Simulation summary

ordered Sr₀.₅Ba₀.₅F₂ (space group #123) / GW (G₀W₀@PBE) / calculated minimum direct band gap 9.479 eV
PtAu intermetallic (space group #187), +2.25% biaxial strain in the (0001) plane, other dimensions held / revPBE (remark: without LO-TO splitting) / ω_max(Γ) 142 cm-1